Computed values

1. In-Ga-Zn oxide (amorphous, 1:3:2 metal atomic ratio), O atom (of those within 4 Å) whose 1s level changes most at an O vacancy (charge 0): r2SCAN with a full core hole (remark: such values missed their lab check; a learned potential made the glass; some sites include a lasting rearrangement of the glass) variability (1 SD) of the shift in the intensity-weighted mean energy of the O K-edge absorption across 32 sites 0.21 eV, O K-edge XAS center-of-mass shift vs. the same atom with no defect (avg. of the 10 sites with 2 O–Ga and 1 O–Zn bonds) 0.12 eV, O K-edge XAS center-of-mass shift vs. the same atom with no defect (avg. of the 5 sites with 1 O–Ga and 3 O–Zn bonds) 0.06 eV, averaged shift in the mean absorption energy of the O K edge relative to the same atom without the defect, 4 sites bonded to 1 In, 2 Ga and 1 Zn -0.05 eV, averaged shift in the mean absorption energy of the O K edge relative to the same atom without the defect, 3 sites bonded to 1 In, 1 Ga and 1 Zn 0.10 eV
2. amorphous In-Ga-Zn oxide (In:Ga:Zn = 2:1:3), O atom (of those within 4 Å) whose 1s level changes most at an O vacancy (charge 0): LAK with a full core hole on r2SCAN geometries (remark: such values missed their lab check; a learned potential made the glass; some sites may ionize in a larger cell; some sites include a lasting rearrangement of the glass) variability (1 SD) of the shift in the intensity-weighted mean energy of the O K-edge absorption across 27 sites 0.17 eV, O K-edge XAS center-of-mass shift vs. the same atom with no defect (avg. of the 3 sites with 2 O–In and 1 O–Ga bonds) -0.23 eV, O K-edge XAS center-of-mass shift vs. the same atom with no defect (avg. of the 4 sites with 2 O–In and 2 O–Zn bonds) 0.08 eV, averaged shift in the mean absorption energy of the O K edge relative to the same atom without the defect, 5 sites bonded to 1 In, 1 Ga and 2 Zn -0.16 eV